DFT results

| Formula | Case | Method | Remark | lg(k_des/s⁻¹) at T = 200 °C | lg(k_des/s⁻¹) at T = 300 °C | lg(k_des/s⁻¹) at T = 400 °C |
|---|---|---|---|---|---|---|
| CHCCCH* on Al/Ru-terminated RuAl(110) | - | detailed balance with unit sticking on optB88-vdW//rev-vdW-DF2 | the same calculation in rev-vdW-DF2 missed its lab check on binding energies | -22.2 | -15.1 | -10.1 |
| Al(N(CH3)2)2(iPr-amd) adsorbed on Al-terminated Ni2Al3(10-11) | iPr-amd: N,N'-diisopropylacetamidinate | detailed balance with unit sticking on r2SCAN+rVV10//rev-vdW-DF2 | the same calculation in rev-vdW-DF2 missed its lab check on binding energies | -5.6 | -0.7 | 2.7 |